First-principles data

PBEsol on HSE06 geometries predicts that the Se(N) defect in β-silicon nitride (No. 176) (charge state -2, total spin 1/2, N site with CN = 3 (avg. N–Si 1.74 Å), point group ≈ C1) (remark: this charge is never the stable one) has a net spin on all the N atoms of 0.26 electrons, a net spin on all the Se atoms of 0.13 electrons and a net spin on all the Si atoms of 0.61 electrons.